Computed values

Compound; Symmetry; Case; Method; Remark; WF [eV]; measured
ZrVSi (100) surface; P4/nmm; t_film = 11.1 Å; PBE; -; 3.89; -
Ni₃Sn (0001) surface; P6₃/mmc; t_film = 8.4 Å; RPBE; -; 4.59; -
PdSi (001) surface; P2₁3; t_film = 9.7 Å; PBEsol; -; 4.69; -
Ti₃MoSi₂C₆ (100) surface; C2; t_film = 9.7 Å; PBEsol; -; 3.96; -
fcc Ti (110) surface; -; t_film = 10.0 Å; PBE; -; 3.35; Ti (P63/mmc): work function = 4.33 eV (clean surface in vacuum)
PtCu₅ (10-10) surface; P-3m1; t_film = 4.5 Å; r2SCAN; -; 4.71; -
PtTe (10-11) surface; R-3m; t_film = 10.1 Å; PBE; -; 4.67; -
Re₃Ni (0001) surface; P6₃/mmc; t_film = 6.6 Å; optB88-vdW; -; 5.23; -
ordered Sb₂Se₁.₅Te₁.₅; -; bismuth substituting for selenium (Bi_Se) (site 3 of 3) in a sheet, site fraction 1/6; SCAN; doubtful; 5.15; -
Ti₂NbCN₂ (001) surface; Immm; t_film = 18.3 Å; PBEsol; -; 3.29; -
AuCu3-type YSn₃ (111) surface; -; t_film = 10.7 Å; LDA; -; 4.25; -
NbAs (100) surface; I4₁md; t_film = 6.9 Å; PBE; -; 4.57; -